At the HSE06 hybrid DFT level, substitutional As on the Al site near the interface of Al2O3 on cation-terminated In0.5Ga0.5As(001) (1.5 Å into the amorphous Al2O3 from interface 1, the upper cation-terminated (001) face of In0.5Ga0.5As against Al2O3, at a site bonded to 4 O) (remark: one site in one model; one charge is only metastable; not converged with the cell's size; this method missed its lab check) shows an ε(0/-1) − E_VBM, In0.5Ga0.5As of 1.54 eV, an E_C − E_t (0/-1, In0.5Ga0.5As) of -1.02 eV, a thermodynamic transition level ε(0/-1) relative to the valence band maximum of amorphous Al2O3 of 3.84 eV and a conduction band minimum of amorphous Al2O3 minus the (0/-1) charge transition level of 1.60 eV.